Computed values

[rev-vdW-DF2] H/Si(110) (H-capped everywhere but the reacting site), band of the rock of AsH2 bonded to Si (mixed with the bend of SiH bonded to three Si; one mode per cell) at the reacting site after the step AsH3(g) → AsH2* + H* (at two bonded surface atoms (bare Si and bare Si)), cell area 1.3 nm² (remark: not checked against measurements; the product may have lower forms): IR intensity per cell with the field normal to the surface = 0.3 km/mol